Computed values

Formula & Case & Method & Remark & Result \\
\hline
free-standing (-111) slab of monoclinic (P21/c) ZrO$_{2}$ with 6 cation layers & bare, doped with 2 N for O and 1 O vacancy per 44 Å² cell, dopants in the second cation layer & one-shot HSE06 on r2SCAN+rVV10 orbitals and geometries & not checked against measurements; includes a move of the O vacancy to the surface & solution energy (taking up NH3 and giving off H2O) 2.513 eV per N \\
unsupported (0001) slab of corundum-type α-Al$_{2}$O$_{3}$ (space group R-3c) containing 7 cation layers & indexed on a 4.8 × 4.8 × 13.0 Å cell, 2×2 cell, bare, doped with 2 N for O and 1 O vacancy per 78 Å² cell, dopants in the middle layers & r2SCAN+rVV10 & not checked against measurements & solution energy (taking up NH3 and giving off H2O) 4.861 eV per N; magnitude of the change on doping in the vacuum-level step 0.01 eV \\